Computed values

K3WBr2Cl6 in C2/m by r²SCAN+U+rVV10 => CBM effective mass 12.00 mₑ
Hg2MnTe3 in P3m1 by r²SCAN+rVV10 => CBM effective mass 0.05 mₑ
KBe2B2O4(BO3) in Pmn21 by r2SCAN meta-GGA => CBM effective mass 0.66 mₑ
YSiF7 in P21 by r2SCAN meta-GGA => CBM effective mass 7.30 mₑ
CaMgTe2 in Pmmn by r²SCAN+rVV10 => CBM effective mass 0.45 mₑ
Na3OsO5 in P3121 by r2SCAN meta-GGA => CBM effective mass 27.00 mₑ
AmB4O7 in Pmn21 by r2SCAN meta-GGA => CBM effective mass 1.00 mₑ
Na3Sr2TaS6 in C2/m by r2SCAN meta-GGA => CBM effective mass 1.20 mₑ
NaNpS2 in I41/amd by r2SCAN meta-GGA => CBM effective mass 0.35 mₑ
C10H10AuClN2S2 in C2/c by r²SCAN+rVV10 => CBM effective mass 3.90 mₑ
La3ScO6 in R-3 by r2SCAN meta-GGA => CBM effective mass 0.88 mₑ
Li2HfZrO2N2 in P4/mmm by r2SCAN meta-GGA => CBM effective mass 0.09 mₑ
C4H7CdN3O6S in P-1 by r²SCAN+rVV10 => CBM effective mass 16.00 mₑ
LiLaTh2N4 in Cmcm by r2SCAN meta-GGA => CBM effective mass 0.80 mₑ
CsCa(NO2)3 in R3 by r2SCAN meta-GGA => CBM effective mass 6.50 mₑ
Mg3Ta2O8 in Cmce by r2SCAN meta-GGA => CBM effective mass 0.51 mₑ
C12H24MnN10O10 in P-1 by r²SCAN+rVV10 => CBM effective mass 20.00 mₑ
LaCeMo2O8 in I-4 by r²SCAN+U => CBM effective mass 3.30 mₑ
BaIn2UBr8 in P2/m by r²SCAN+U => CBM effective mass 21.00 mₑ
TlSr2RuO6 in C2/m by r2SCAN meta-GGA => CBM effective mass 0.54 mₑ
(N2H6)2(N2H5)2(P6O18) in P-1 by r²SCAN+rVV10 => CBM effective mass 0.73 mₑ
V4MoSe10 in R3m by r²SCAN+rVV10 => CBM effective mass 1.30 mₑ
SrBiGaS4 in P21/m by r²SCAN+rVV10 => CBM effective mass 0.80 mₑ
FrK5I6 in C2/m by r²SCAN+rVV10 => CBM effective mass 0.34 mₑ